crystal; system; functional; remark; ¹⁹⁷Au Fermi contact term a_iso [MHz]; gold-197 anisotropic hf parameter b (A∥ = a + 2b) [MHz]
c-silicon; Li_i–Au_Si center, charge +1, spin 3/2, about C3v symmetry, nucleus: Au with 4 Si at 2.42 to 2.47 Å and 1 Li at 2.47 Å, part of the defect and with the most spin; DD-PBE0 on HSE06 geometries; "transition-metal guests' couplings missed their lab check; the ground state is unsure; the orbital term is left out, and may be large"; -19.3; 0.25